DFT results

Hf2Ti4PdSb [Pm, No. 6]
functional: LAK
remark: doubtful: it includes the strain energy of another functional's geometry
energy of mixing from Ti6PdSb and Hf6PdSb in the Pm-3 structure: 19.11 meV/atom